DFT results

Q: What does r²SCAN+rVV10 give for the tetragonal GaGe₂Sb(112) surface in I-42d, tetragonal?
A: The γ_surf is 0.79 J m⁻².